First-principles data

the reaction CHCCHC(C)CHC* → CCHC(C)CHC* + CH* on Ru(10-11) was studied in rev-vdW-DF2, where its C-C distance in the transition state (breaking bond) equals 1.78 Å, its magnitude of the transition state's imaginary frequency (rigid slab) equals 427 cm-1, its net Bader charge on the adsorbate in the transition state equals -1.92 e and its zero-point correction to the forward barrier equals -0.04 eV.